Simulation summary

We ran GGA-PBEsol on Cd2Zn3S3Se2 (space group R3m) and found that its electron effective mass is 0.11 m0.
We ran LAK on ordered In0.25Al0.75P0.5Sb0.5 (space group P-4m2) and found that its electron effective mass is 0.23 m0.
We ran GGA-PBEsol on NaIrSe2 (space group P-3m1) and found that its electron effective mass is 0.28 m0.
When CaLi4P2 (space group R-3m) is calculated with r²SCAN, the electron effective mass is 0.45 m0.
When Rb2InLuS4 (space group P2/m) is calculated with optPBE-vdW (remark: doubtful), the electron effective mass is 0.24 m0.
When Ge3Se4O2 (space group P1) is calculated with LDA, the electron effective mass is 0.33 m0.
We ran r²SCAN on NaSbO2 (space group C2/c) and found that its electron effective mass is 0.40 m0.
When ordered Mg0.4Zn0.6S0.2Se0.8 (space group R3m) is calculated with r²SCAN, the electron effective mass is 0.18 m0.
When ordered Cs0.5Rb1.5Se (space group P-4m2) is calculated with GGA-PBEsol, the electron effective mass is 0.31 m0.
We ran r²SCAN on Sr2Au2MgO2Se2 (space group I4/mmm) and found that its electron effective mass is 0.15 m0.
We ran GGA-PBEsol on NbZr2ScO8 (space group I-4) and found that its electron effective mass is 1.71 m0.
When ordered Sr0.75Ca0.25H2 (space group I4/mmm) is calculated with GGA-PBEsol (remark: doubtful: the gap is so narrow that the bands may be inverted), the electron effective mass is 0.49 m0.
We ran r²SCAN on Al4PAs2Sb (space group P-42m) and found that its electron effective mass is 0.22 m0.
When ZnPbS2 (space group Pmn2_1) is calculated with r2SCAN+rVV10, the electron effective mass is 0.28 m0.
When RbLi2As (space group Fm-3m) is calculated with r²SCAN, the electron effective mass is 0.49 m0.
We ran AM05 on CsCl3 (space group R-3m) and found that its electron effective mass is 1.04 m0.